Simulation summary

Task: estimate the r2SCAN+rVV10 result for an isolated Ti adatom on Cu(100).
Answer: exchange-reaction energy with a surface atom -0.494 eV

Task: estimate the r2SCAN+rVV10 result for Cu on Mo(110)-supported pseudomorphic bilayer Ag (one adatom) (remark: the added element's arrangement is assumed).
Answer: exchange-reaction energy with a surface atom -0.336 eV

Task: estimate the r2SCAN+rVV10 result for Ru on W(110)-supported pseudomorphic bilayer Ag (one adatom) (remark: the adatom is partly embedded, or the surface buckles under it; probably depends on the cell's size; the added element's arrangement is assumed).
Answer: exchange-reaction energy with a surface atom -0.945 eV

Task: estimate the GGA-PBEsol result for a single Rh adatom on 2 ML pseudomorphic Cu/Rh(111) (remark: the added element's arrangement is assumed).
Answer: exchange-reaction energy with a surface atom -1.093 eV

Q: What does r2SCAN+rVV10 give for a single Co adatom on Ta(110) with Sn in a quarter of its top layer (remark: functionals disagree on its spin; the added element's arrangement is assumed)?
A: The exchange-reaction energy with a surface atom is -0.718 eV.

Q: What does r2SCAN+rVV10 give for a single Mo adatom on two layers of pseudomorphic Cu on Ru(0001) (remark: a lower site may have been missed; the adatom is metastable, as it's lower once it enters or rearranges the surface; functionals disagree on its spin; the added element's arrangement is assumed)?
A: The exchange-reaction energy with a surface atom is -0.860 eV.

Q: What does RPBE give for a single Ru adatom on fcc Co(100)?
A: The exchange-reaction energy with a surface atom is -0.141 eV.

Q: What does r2SCAN+rVV10 give for a single Mo adatom on Ag(100)?
A: The exchange-reaction energy with a surface atom is -0.515 eV.

Q: What does r2SCAN+rVV10 give for a single Ta adatom on Al(111)?
A: The exchange-reaction energy with a surface atom is -3.212 eV.

Task: estimate the r2SCAN+rVV10 result for a single Ir adatom on Ir(111) with In in a quarter of its top layer (remark: the added element's arrangement is assumed).
Answer: exchange-reaction energy with a surface atom -2.070 eV

Task: estimate the r2SCAN+rVV10 result for an isolated Mo adatom on Pt(100) (remark: the adatom is metastable, as it's lower once it enters or rearranges the surface).
Answer: exchange-reaction energy with a surface atom -0.542 eV